Calculated properties

crystal	case	method	remark	apparent barrier (transition state vs. separated reactants) [eV]
aminated monoclinic HfO2(001), with 3.8 bridging NH2 and 3.8 bridging OH per nm²	reaction O-H* + SiMe3(NMe2) → O-SiMe3* + HNMe2 (SiMe3(NMe2) = (dimethylamino)trimethylsilane), 1.06 nm² cell	HSE06-D3(BJ)//r2SCAN+rVV10	r2SCAN+rVV10 missed its lab check on barriers; an approximate top, which may be no true saddle; the slab has a lower form	1.19